Computed values

Q: What does r2SCAN+U+rVV10 give for Co1 O4 Te1 (Pnc2)?
A: The V/N is 11.0 Å³ per atom.

Task: estimate the DFT-r2SCAN result for Fe3 Li1 O5 (P21).
Answer: V/N 12.9 Å³ per atom

Task: estimate the DFT-PBE result for O2 Ti1 V1 (R-3m) (no spin).
Answer: V/N 9.5 Å³ per atom

Task: estimate the r2SCANh result for lithium nickel dioxide (LiNiO2) (C2/m).
Answer: V/N 8.2 Å³ per atom